According to AM05, the (11-20) surface of MgCd3S2Se2 (space group R3m) (8.4 Å film) has an E_vac − E_CBM of 3.79 eV.